Computed values

With r2SCAN, we obtain for CrB-type yttrium monosilicide (Cmcm, no. 63) a volume of 21.7 A^3/atom.

With PBEsol, we obtain for Li2Ba3Zr(PO4)4 (P-3, no. 147) a volume of 14.2 A^3/atom.

With Meep, on r2SCAN with the gap of HSE06, we obtain for Ba9Pb16Zr6Ti2O25Se2S14 (Fmm2) (gap: HSE06, wavelength: 365, period: 100, width: 30, height: 150) a wire grid polarizer contrast ratio at 365 nm of 43.7 dB and a wire-grid transmittance T at λ = 365 nm of 61 %.

With r2SCAN, we obtain for the (0001) face of Pt3In2S2 (R-3m, no. 166) an E_vac − E_F of 4.63 eV.

With r2SCAN+rVV10, we obtain for the (01-11) surface of KZnAlAs2 (P3m1) an E_surf of 0.52 J/m^2.

With PBEsol, from the optical spectrum, we obtain for Na2TlW2Mo2O12 (P4_2/nnm, no. 134) (wavelength: 555, thickness: 200) a plasma frequency of the conduction electrons of 4.79 eV.

Calculations on Mn3Fe4Co8Ga (Pm-3m, no. 221) with r2SCAN yield a maximum magnetic moment on an individual atom of 3.19 μB, a magnetisation μ_0M of 2.06 T, a magnitude of the spin polarisation of the Fermi-level density of states of 10 % and a magnetic energy difference ΔE = E_other − E_FM (lowest-energy other order) of 248 meV per magnetic atom.

Calculations on the (20-21) face of CoAl3 (P6_3/mmc, no. 194) (without spin polarization) with r2SCAN yield an E_vac − E_F of 4.09 eV.